Computed values

According to HSE06 on r2SCAN+rVV10 geometries, ZrO2:Ti (25 cat%) in the monoclinic P21/c phase (fully relaxed, single Zr24Ti8O64 SQS) (remark: not checked against measurements) has a computed band gap Eg (counting any defect levels) of 4.37 eV. According to r2SCAN+rVV10, wurtzite AlN with Y on 25% of the cation sites, with the dopants confined to every second basal plane (stress-free, Al36Y12N48 cell) (remark: the same calculation in HSE06 missed its lab check) has a computed band gap Eg (counting any defect levels) of 3.04 eV. At the HSE06 on r2SCAN+rVV10 geometries level, antipolar orthorhombic (Pbca) ZrO2 co-doped with 12.5 cat.% Al and 12.5 cat.% Nb (fully relaxed, single Zr24Al4Nb4O64 SQS) (remark: not checked against measurements) shows a computed band gap Eg (counting any defect levels) of 4.37 eV. At the HSE06 on r2SCAN+rVV10 geometries level, a 4-layer stack of WS2 in AbA BcB CaC BcB stacking (sites lettered from the bottom, anions in capitals) (remark: not checked against measurements) shows a computed band gap Eg of 1.68 eV. At the HSE06 on r2SCAN+rVV10 geometries level, cerium-doped HfO2 in the polar Pca2_1 phase, Ce on 6.25% of cation sites ((111) film, -2% biaxial strain, one Hf30Ce2O64 SQS, lowest-barrier unconstrained switching path found, 32 f.u.) shows a computed band gap Eg (at the transition state) of 4.17 eV. At the r2SCAN+rVV10 level, perovskite SrTiO3 with 4 Sr replaced by Ca in a supercell of 8 formula units (one quasi-random cell, (110) film at -2% biaxial strain, space group Pm) (remark: not checked against measurements; for one orientation of the dopants) shows a computed band gap Eg of 2.56 eV. According to HSE06 on r2SCAN+rVV10 geometries, rock salt AlN with Ca on 25% of the cation sites and Hf on 25% of the cation sites (stress-free, one quasi-random Al24Ca12Hf12N48 cell) (remark: this method missed its lab check) has a computed band gap Eg (counting any defect levels) of 2.65 eV. According to HSE06 on r2SCAN+rVV10 geometries, few-layer GaS (3 layers, stacking order AbbA-BccB-CaaC) (site order: bottom to top, uppercase = anion) (remark: not checked against measurements) has a computed band gap Eg of 2.66 eV. According to HSE06 on r2SCAN+rVV10 geometries, layered hexagonal (held flat) Al0.67Sc0.33N with Y on 8.33% of the cation sites (clamped to the wurtzite phase's (0001) plane at -1% biaxial strain, one quasi-random Al28Sc16Y4N48 cell) (remark: this method missed its lab check) has a computed band gap Eg (counting any defect levels) of 2.20 eV. According to r2SCAN+rVV10, polar orthorhombic (Pca21) ZrO2 with Sr on 6.25% of the cation sites and compensating vacancies on 3.12% of the O sites ((111) film at 0% biaxial strain, one quasi-random Zr30Sr2O62 cell) (remark: not checked against measurements) has a computed band gap Eg (counting any defect levels) of 3.94 eV. At the HSE06 on r2SCAN+rVV10 geometries level, non-polar orthorhombic (Pbcn) HfO2 with Si on 6.25% of the cation sites (clamped to the polar phase's (111) plane at +3% biaxial strain, in its own lowest orientation, one quasi-random Hf30Si2O64 cell) (remark: not checked against measurements) shows a computed band gap Eg (counting any defect levels) of 6.34 eV. According to r2SCAN+rVV10, wurtzite GaN with Mg on 8.33% of the cation sites and Sn on 8.33% of the cation sites (stress-free, one quasi-random Ga40Mg4Sn4N48 cell) (remark: the same calculation in HSE06 missed its lab check) has a computed band gap Eg (counting any defect levels) of 1.67 eV.